Calculations on cubic Ga$_3$BN$_4$ [P$\bar{4}$3m, cubic] with PET-OMAD-S (machine-learned potential) yield a K$_0$ of 220 GPa. With PET-MAD-S 1.6 (machine-learned potential), we obtain for rhombohedral ScCu$_3$AuSn [R3m, rhombohedral] a K$_0$ of 111 GPa. Calculations on trigonal Ga$_2$AlN$_2$As [P3m1, trigonal] (at 2 GPa) with DFT (r2SCAN) yield a change in cell volume of -1.508 %. Calculations on tetragonal AgAlSnS$_4$ [I$\bar{4}$, tetragonal] (+1.6% biaxial strain in the (001) plane) with hybrid DFT (HSE06) yield a computed E$_g$ (direct) of 2.912 eV. With hybrid DFT (HSE06), we obtain for tetragonal Ba$_4$AsBiO [I4mm, tetragonal] a density of 5.662 g/cm3, a nearest-neighbor distance averaged over all atoms of 2.931 Å, a lattice parameter along the a axis of 5.189 Å, a unit-cell edge length c of 18.50 Å and a mean shortest distance from Ba to any other atom of 2.768 Å. With DFT (r2SCAN), we obtain for K2Tl3InCl6 [C2] (remark: without LO-TO splitting) a maximum zone-center phonon frequency (no LO-TO splitting) of 150 cm⁻¹. With HISS, we obtain for cubic SrErIr$_4$ [F$\bar{4}$3m, cubic] a maximum local spin moment of 2.992 μ_B. With DFT (PBEsol), we obtain for trigonal LuMn$_2$O$_6$ [P$\bar{3}$1m, trigonal] (remark: without LO-TO splitting) a maximum zone-center phonon frequency (no LO-TO splitting) of 695 cm⁻¹. With DFT (PBEsol), we obtain for rhombohedral SrGa$_3$ [R$\bar{3}$m, rhombohedral] a formation energy of -0.4 eV per atom. With DFT (PBEsol), we obtain for YSc3Pt4Sb4 [P-43m] a density of 9.583 g/cm3, a nearest-neighbor distance averaged over all atoms of 2.739 Å, a lattice parameter along the a axis of 6.369 Å, an Y–neighbour distance averaged over the 4 closest atoms of 2.817 Å and a Sc–neighbour distance averaged over the 4 closest atoms of 2.739 Å. Calculations on cubic HfAuAl [F$\bar{4}$3m, cubic] (+1% biaxial strain in the (001) plane) with WC yield a computed E$_g$ (direct) of 0.612 eV. Calculations on Ba2ScSnO6 [Fm-3m] with LAK yield a volume of 15 A^3/atom. With PET-OMat-S (machine-learned potential), we obtain for SnSi4Ge2C [Cm] (-4.5% biaxial strain in the (001) plane) a softest optical mode frequency at q = 0 (negative if unstable) of 45.20 cm⁻¹. With PET-OMAD-S+D3(BJ) (machine-learned potential), we obtain for rhombohedral Sc$_2$SiGeSe$_6$ [R3, rhombohedral] a K$_0$ of 41 GPa. Calculations on cubic CaCdCu$_4$ [F$\bar{4}$3m, cubic] with MS2 yield an electronic density of states near the Fermi level (within about 0.2 eV) of 0.569 states/eV per atom. With DFT (PBEsol), we obtain for cubic Be$_3$HgS$_4$ [P$\bar{4}$3m, cubic] a ⟨ε$_∞$⟩ of 6.462, a mean phonon thermal conductivity κ$_{ph}$ at a temperature of 300 K of 10.14 W m⁻¹ K⁻¹, an average lattice thermal conductivity of the isotopically pure crystal at 300 K of 10.29 W m⁻¹ K⁻¹, a long-wavelength refractive index n$_∞$ averaged over polarisation directions of 2.542 and a refractive index difference n$_e$ − n$_o$ of 0.000.